Computed values

At the LDA on PBEsol geometries level, randomly distributed substitutional Zr on Al sites in Zr3Al (No. 221) (23% of Al sites, equivalent to 5.8 per 100 total lattice sites) shows a density of states at the Fermi level of 1.0 states/(eV atom). At the harmonic transition-state theory on rev-vdW-DF2 level, the reaction CHCCHCHCHCCH* → CHCCHCHCHCC* + H* on Rh(100) (remark: this method missed its lab check on barriers) shows a log10(k_1/s⁻¹), forward step, T = 200 °C of 5.1, a log10(k_1/s⁻¹), forward step, T = 300 °C of 6.6, a log10(k_1/s⁻¹), forward step, T = 400 °C of 7.6 and a log10 k_b (s⁻¹ per site, unit coverages) at 300 °C of 7.3. At the transition-state theory on HSE06-D3(BJ)//r²SCAN+rVV10 level, the etch step (*Ge)SiHCl2 + HCl(g) → *GeH + SiHCl3(g) (HCl breaking the last Si-Ge back bond) on Ge(111) surface with each topmost Ge atom bonded to one H atom (1.25 nm² slab model) (remark: r2SCAN+rVV10 missed its lab check on barriers) shows a log base 10 of the number of barrier crossings per second per open site from the gas at 25 °C and 1 Torr of -20.2, a log base 10 of the number of barrier crossings per second per open site from the gas at 250 °C and 1 Torr of -10.4, a log base 10 of the number of barrier crossings per second per open site from the gas at 600 °C and 1 Torr of -5.0, a log10 of the rate constant in s⁻¹ for reaction from the adsorbed state at 25 °C of -15.5 and a log10 of the rate constant in s⁻¹ for reaction from the adsorbed state at 250 °C of -4.3. At the DFT-r2SCAN level, an O atom (bonded to 2 Ga and 1 Zn; 3.58 Å from the defect) at an O vacancy holding two H (charge 0; as two H on metals; the missing O was bonded to 3 Ga and 1 Zn; nearest metals Ga at 1.7 Å, Ga at 2.0 Å, Ga at 2.4 Å, Zn at 2.7 Å and Ga at 3.5 Å) in a-In–Ga–Zn–O with cation ratio In:Ga:Zn = 1:4:1 (remark: not checked against measurements; a learned potential made the glass; with the core hole its sign may differ) shows an initial-state ΔBE(O 1s) vs. the O mean in the defect-free film of -0.50 eV and an initial-state ΔBE(O 1s) vs. the same atom without the defect of 0.10 eV. At the DFT-r2SCAN level, the complex formed by a carbon atom occupying an aluminum lattice site and a silicon atom occupying an aluminum lattice site (CAl–SiAl) in alpha-Al2O3 (No. 167) (charge +1, C3 symmetry, local vibrational mode: the only one, 2-fold degenerate) (remark: its lab check passed, but had no case like this) shows an ω_harm of 1103 cm⁻¹, a harmonic vibrational frequency ω calculated with the smaller number of displacements used for comparing DFT functionals of 1105 cm⁻¹ and a harmonic vibrational wavenumber after ¹²C → ¹³C isotopic substitution of the defect's C of 1072 cm⁻¹. At the transition-state theory on r²SCAN-D4//PBE0-D3(BJ) level, the gas-phase reaction InMe2(StBu) → InMe2(SH) + Me2C=CH2 (remark: not checked against measurements) shows a decadic logarithm of k∞ in s⁻¹ at a temperature of 400 °C of -0.8. According to DFT-r2SCAN, diffusion of the interstitial H along the coincidence interface of Si-terminated NiSi2(111) with O-terminated α-quartz SiO2(0001) (surface cell ratio 7:4, misorientation 19.1°, ε1 = 2.4% and ε2 = 2.4% in SiO2) (remark: this method missed its lab check; an idealized interface; may depend on the cell's width; some host atoms leave their sites in the lowest form) has an energy change on moving the defect from bulk NiSi2 to the boundary (negative if energetically favourable) of -2.07 eV. According to DFT-r2SCAN, an O atom (bonded to 3 Ga; 3.02 Å from the defect) at interstitial H (charge -1; as a hydroxyl; nearest metals Ga at 2.4 Å, Ga at 2.5 Å, Ga at 2.6 Å, Ga at 3.1 Å and Ga at 3.2 Å) in gallium zinc oxide (amorphous, 5 Ga per 1 Zn) (remark: such values missed their lab check; a learned potential made the glass; metals trap two of the electrons; includes a lasting rearrangement of the glass) has a C_Q(¹⁷O) of 5.80 MHz and an electric-field-gradient (EFG) asymmetry η of 0.20.